Calculated properties

r²SCAN ΔSCF on HSE06 geometries run on amorphous Al2O3 on β-Ga2O3(-201), O atom (bonded to 1 Al at 1.81 Å and 3 Ga at 2.02 to 2.12 Å; 1.3 Å into the β-Ga2O3 from the interface) in a stack (remark: atoms' shifts narrowly missed their lab check; one small model of the interface; the glass has partly ordered) finished: O 1s BE shift vs. the mean BE inside β-Ga₂O₃ = 0.14 eV
DFT-PBEsol run on La-for-Ru substitution in a metal-insulator-metal structure (Ru(0001) electrodes, amorphous SiO₂, 1.1 excess O per nm²), 1.2 Å from the outermost atomic plane of the electrode at interface 1, coordinated by 1 O and 9 Ru, 10.5×10¹³ cm⁻² (remark: one site in one model; the defect moves or rebonds away from this site; not checked against measurements) finished: defect formation energy at the Fermi energy of the electrode relative to double-hcp lanthanum and hcp ruthenium = -2.59 eV
PBEsol ΔSCF on r²SCAN+rVV10 geometries run on gaseous aluminium trifluoride (AlF3), Al atom (bonded to 3 F), molecule in isolation (remark: its lab check passed, but lacked some of these elements; its calibration, in a metal, may not carry over) finished: Al 2p3/2 ionization potential (IP, relative to vacuum, aligned to one experimental line) = 83.37 eV
r²SCAN+rVV10 run on intralayer Si interstitial in free-standing monolayer 2H-MoS₂ finished: thermodynamically stable charge state with the Fermi level at mid-gap = 0.00 e
a collision-limit estimate on CCSD(T)//PBE0-D3(BJ) with Lindemann falloff run on the gas-phase reaction CH3CH2NHCH3 → CH3NHCH2 + CH3 (remark: not checked against measurements) finished: log10(k_max / s⁻¹) at 300 °C in 100 Pa N₂, with k_max an upper bound on the rate constant = -12.1
scalar-relativistic ωB97M-V run on isolated neutral F–Br atom pair, pair energy minus the sum of the isolated-atom energies, lowest state found (remark: not checked against measurements) finished: interatomic potential at 1 Å = 40.91 eV, interatomic potential at 1.1 Å = 21.95 eV, interatomic potential at 1.2 Å = 10.90 eV, interatomic potential at 1.3 Å = 4.480 eV, interatomic potential at 1.4 Å = 0.802 eV, interatomic potential at 1.5 Å = -1.224 eV
DFT (r2SCAN) run on ordered Hf₀.₅Zr₀.₅O₂ (P2₁), In incorporated on the Zr sublattice, chemically ordered alloy finished: Bader charge of the In atom in charge state +1 = 2.00 e, Bader charge of the In atom in charge state -1 = 2.03 e
scalar-relativistic r²SCAN run on isolated neutral Tc–Tl atom pair, lowest-lying state found, central collision (b = 0), energy in the centre-of-mass frame (remark: not checked against measurements) finished: apsis of the collision at 300 eV = 0.988 Å, apsis of the collision at 1000 eV = 0.744 Å, apsis of the collision at 3000 eV = 0.544 Å
optB88-vdW//rev-vdW-DF2 run on HCOOH* → COOH* + H* on Ir(111) precovered with 11.6 F/nm², in-plane cell area 1.03 nm² (remark: the same calculation in rev-vdW-DF2 missed its lab check on clean surfaces' barriers; any barrier to entering the layer is left out) finished: transition-state energy relative to the gas-phase reactant = -0.89 eV
r²SCAN with semicore states run on amorphous In-Ga-Zn oxide (In:Ga:Zn = 1:3:6), Zn atom (bonded to 3 O at 1.83 to 1.90 Å), defect-free, quenched sample 3 (remark: such values missed their lab check; a learned potential made the glass) finished: QCC C_Q for Zn-67 = 58.1 MHz
r²SCAN+rVV10 run on bare molybdenum(110), reaction acetone → C3H5O* + H* (by C-H scission), A = 1.12 nm² per cell finished: C–H separation at the saddle point for the bond that breaks = 1.51 Å, lower bound on the imaginary frequency of the transition state = 950 cm⁻¹, ΔZPE‡ relative to the separated reactants = -0.13 eV
r²SCAN on r²SCAN+rVV10 geometries run on silicon-rich hydrogenated amorphous silicon nitride (SiN:H) with 13% H (modelled as Si52N56H16), reaction Si-N + NH3 → Si-NH2 + H-N of one molecule with one Si-N bond, at one 1.75 Å bond picked for a low transition state, with the attacked Si bonded to 3 N and 1 Si, and the leaving N to 1 H and 2 Si at angles of 109° and 123° to the bond (remark: the same calculation in r2SCAN+rVV10 missed its lab check on reaction energies; the glass is a bond-switching model; the attacked bond doesn't fully break) finished: reaction energy relative to the gas-phase molecule and the pristine glass (negative = exothermic) = -0.17 eV
r²SCAN + Landauer transport run on interstitial carbon at an asymmetric 86° grain boundary in hexagonal close-packed ruthenium, boundary planes (8 -9 1 5)/(4 -3 -1 -15), site no. 17 of 84 in order of increasing energy from a machine-learning potential, 0.97 solutes per nm² (remark: this method missed its lab check on pure metals' clean boundaries) finished: solute contribution to the specific grain boundary resistance = -0.016 fΩ m², Sharvin-corrected specific resistance = 0.798 fΩ m², average electron reflection coefficient, incident from the (8 -9 1 5) grain = 53.7 %, average electron reflection coefficient, incident from the (4 -3 -1 -15) grain = 59.7 %, Landauer–Büttiker conductance per unit area = 0.7106 ×10¹⁵ S/m²
hybrid DFT (HSE06) run on β-gallium(III) oxide (C2/m), As incorporated on the Ga sublattice, at the 4i position with 6 O nearest neighbours, average bond length 2.00 Å, with elemental reservoirs (remark: not checked against measurements) finished: formation energy for E_F in the middle of the band gap = 2.10 eV, equilibrium charge state for a mid-gap Fermi level = 2 e, defect formation energy of the +2 charge state for E_F at the valence band edge = -2.12 eV, defect formation energy of the 0 charge state for E_F at the valence band edge = 3.71 eV
hybrid DFT (HSE06) run on Cr-substituted m-phase Hf₀.₅Zr₀.₅O₂ (P21/c) with a Cr cation fraction of 6.25% and a compensating O-vacancy fraction of 1.56%, stress-free, Hf₁₅Zr₁₅Cr₂O₆₃ SQS supercell, one configuration (remark: not checked against measurements) finished: short lattice constant of the pseudocubic cell = 5.131 Å, length of the middle pseudocubic axis = 5.157 Å, longest edge of the pseudocubic cell = 5.315 Å
HSE06 ΔSCF on r²SCAN geometries run on amorphous In-Ga-Zn-O (In:Ga:Zn = 4:2:3), O atom (neighbours In at 2.05 Å (which has 4 O), In at 2.07 Å (6 O), In at 2.10 Å (5 O); 2.6 Å from the defect) at an O vacancy (charge 0; the missing O was bonded to 1 In, 1 Ga and 1 Zn; nearest metals Ga at 1.5 Å, Zn at 1.6 Å, In at 2.1 Å, In at 3.2 Å and In at 3.4 Å) (remark: not checked against measurements; a learned potential made the glass) finished: O 1s binding energy relative to the average for oxygen in the defect-free film = -0.03 eV
hybrid DFT (HSE06) run on substitutional silicon defect (Si_C) near the SiO₂-on-SiC interface (4H polytype, (1-100) plane), at a depth of 0.2 Å in amorphous SiO₂ from interface 1, with 1 O and 3 Si nearest neighbors (remark: one site in one model; one charge is only metastable; this method missed its lab check) finished: (0/-1) charge transition level above the VBM of 4H-SiC = 3.64 eV, 0/-1 ionization level below the CBM of 4H-SiC = -0.50 eV, 0/-1 trap level above the valence band edge of amorphous SiO₂ = 5.79 eV, energy from the 0/-1 transition level up to the amorphous SiO₂ CBM = 1.68 eV, (-1/-2) charge transition level above the VBM of 4H-SiC = 4.00 eV, -1/-2 ionization level below the CBM of 4H-SiC = -0.86 eV
rev-vdW-DF2 run on N₂O on Ta-ended bare θ-TaN(0001), not dissociated, surface concentration 1.12E14 cm-2 (remark: the surface is metastable, as it has a lower form; at best metastable, as a reacted form is lower in r2SCAN+rVV10) finished: shortest N_ads–Ta_surf bond distance = 2.10 Å
LC-ωPBE-D3(BJ)/SMD//B3LYP-D4 with no outer waters run on aqueous conversion of [Fe(C2H3O3)(H2O)4]²⁺ (octahedral, sextet, ligand bound by 1 alcohol O and 1 carboxyl O, protonated at carboxyl O) to [Fe(C2H4O3)(OH)(H2O)4]²⁺ (octahedral, sextet, ligand bound by 1 carboxyl O, protonated at alcohol O and carboxyl O), balanced by liquid water; ligand, in any protonation state: glycolate (remark: not checked against measurements) finished: standard-state Gibbs free energy change (25 °C) = 17.1 kJ/mol
harmonic transition-state theory on rev-vdW-DF2 run on reaction Cu(dmap)2* → Cu(CH3N(CH3)CH2C(CH3)O)(dmap)* + H* on Al-terminated θ-CuAl2(001) precovered with 21.9 Cu per nm², 1.83 nm² cell, dmap: 1-dimethylamino-2-propoxide (remark: this method missed its lab check on clean surfaces' barriers; the surface itself rearranges; a bond is so stretched that an adsorbate may be little more than its pieces; the layer has a lower arrangement that the search missed; the barrier may be far too high, as the path may not begin at the reactant's lowest pose; the layer rearranges into a lower form than its reference; the layer is metastable; may be too fast, as any rise to the separated fragments isn't counted) finished: log10 of the forward rate coefficient in s⁻¹ at 200 °C = 1.0, log10 of the forward rate coefficient in s⁻¹ at 300 °C = 3.2, log10 of the forward rate coefficient in s⁻¹ at 400 °C = 4.8
DFT-PBEsol run on S substituting for Cu at the coincidence interface of Al-terminated θ-CuAl2(001) with TiN(001), one solute atom per 0.72 nm², with TiN strained 0.3% and 0.3% to fit a 1:4 surface-cell match at 0° rotation (remark: not checked against measurements; an idealized interface, with no sites tried inside the TiN; the solute relaxes over 1 Å off that site) finished: E_seg,min (from a substitutional site in bulk CuAl₂, negative if bound) = -0.68 eV
scalar-relativistic CCSD(T) run on isolated neutral Zn–I atom pair, pair energy minus the sum of the isolated-atom energies, lowest state found (remark: not checked against measurements) finished: interatomic potential at 1.3 Å = 44.47 eV, interatomic potential at 1.4 Å = 28.96 eV, interatomic potential at 1.5 Å = 18.70 eV, interatomic potential at 1.6 Å = 11.82 eV, interatomic potential at 1.8 Å = 4.063 eV, interatomic potential at 2 Å = 0.613 eV
RPBE on rescaled r²SCAN geometries run on Cu (copper) (Fm-3m), free-standing 0.76 nm thick (110) film, thickness 6 ML, temperature 300 K, current direction [1-10] (remark: not checked against measurements) finished: G_ball/W (ΔE_F = -0.2 eV) = 11.9 G₀/nm, G_ball/W (ΔE_F = -0.1 eV) = 12.1 G₀/nm, G_ball/W (ΔE_F = +0.1 eV) = 12.6 G₀/nm, G_ball/W (ΔE_F = +0.2 eV) = 12.5 G₀/nm
DFT (LDA) run on RP-type layered perovskite Sr₂ZrO₄, 0% biaxially strained (001) film, P42/ncm structure, axes as in the high-symmetry RP parent cell, a ≤ b (remark: not checked against measurements) finished: a = 4.106 Å, lattice parameter b = 4.106 Å, length of lattice vector c = 12.280 Å, volume per formula unit = 103.51 Å3, average inter-octahedral bond angle at the shared anions = 169.2 degrees
a collision-limit estimate on CCSD(T)//PBE0-D3(BJ) run on gas-phase reaction In(OtBu)3 → In(OtBu)2 + OtBu (remark: not checked against measurements) finished: log₁₀ of the upper-bound high-pressure-limit rate coefficient in s⁻¹ at 200 °C = -14.7, log₁₀ of the upper-bound high-pressure-limit rate coefficient in s⁻¹ at 300 °C = -8.5, log₁₀ of the upper-bound high-pressure-limit rate coefficient in s⁻¹ at 400 °C = -4.1
a collision-limit estimate on r²SCAN-D4//PBE0-D3(BJ) run on gas-phase reaction NbCl4(OH) → NbCl4 + OH (remark: not checked against measurements) finished: log₁₀ of the upper-bound high-pressure-limit rate coefficient in s⁻¹ at 200 °C = -21.3, log₁₀ of the upper-bound high-pressure-limit rate coefficient in s⁻¹ at 300 °C = -14.6, log₁₀ of the upper-bound high-pressure-limit rate coefficient in s⁻¹ at 400 °C = -9.8
DD-RSH-CAM run on ordered Sc₀.₁₂₅Al₀.₈₇₅N (Cm), W incorporated on the Al sublattice, ordered alloy, Wyckoff position 2a, coordinated by 4 N at an average distance of 1.91 Å finished: maximum stable charge state = 3 e, lowest thermodynamically stable charge state = -2 e
DFT-PBEsol run on Au (Fm-3m), Sn on Au's site (remark: this method missed its lab check) finished: triply degenerate eigenvalue of the elastic dipole tensor (> 0 for dilatation of the crystal) = 5.7 eV
LAK on r²SCAN geometries run on amorphous In-Zn oxide (In:Zn = 1:5), Zn atom (bonded to 4 O; 2.84 Å from the defect) at interstitial H (charge -1; as H on metal; nearest metals Zn at 1.6 Å, Zn at 1.7 Å, Zn at 2.7 Å, Zn at 2.8 Å and In at 2.8 Å) (remark: such values missed their lab check; a learned potential made the glass; usually not the lowest form at this charge) finished: QCC C_Q for Zn-67 = -11.0 MHz
transition-state theory on optB88-vdW//r²SCAN+rVV10 run on Cu₂O(100) with 5.6×10¹⁴ cm⁻² bridging OH (copper native oxide model), reaction O-H* + Ru(C6H6)(chd) → O-Ru(chd)(C6H6·H)* (Ru(C6H6)(chd) = (benzene)(1,3-cyclohexadiene)ruthenium), 1.43 nm² periodic slab, gas held at 10 Pa (remark: r2SCAN+rVV10 missed its lab check on sticking probabilities; a lower path may exist; with estimated vibrations) finished: log10[k(250 °C)/s⁻¹] for the adsorbed precursor state reacting = -4.3
DFT (r2SCAN) run on amorphous InGaZnO4 of low density (5.53 g/cm³), O atom (bonded to 1 In, 1 Ga and 1 Zn; to 1 In, 1 Ga and 2 Zn without the defect; 1.64 Å from the defect) at interstitial H (charge +1; as a hydroxyl; nearest metals Zn at 2.4 Å, Zn at 2.5 Å, Zn at 2.7 Å, In at 3.1 Å and Ga at 3.4 Å) (remark: such values missed their lab check; a learned potential made the glass; includes a lasting rearrangement of the glass; the sign means little, as η is near 1) finished: ¹⁷O quadrupole coupling C_Q (eQV_zz/h) = 3.04 MHz, EFG asymmetry parameter η = 0.99
r²SCAN+rVV10 run on tetragonal (P42/nmc) HfO2 with Ce on 6.25% of the cation sites, clamped to the polar phase's (001) plane at 0% biaxial strain, in its own lowest orientation, one quasi-random Hf30Ce2O64 cell (remark: not checked against measurements) finished: direction-averaged optical permittivity = 4.90